Calculated properties

crystal  symmetry  theory  spectral width of the hyperbolic regime [eV]  mean imaginary part of the interband dielectric function from 800 to 2500 nm
Ga1 Ni6 Zn1  P4/mmm, No. 123  r²SCAN  0.00  52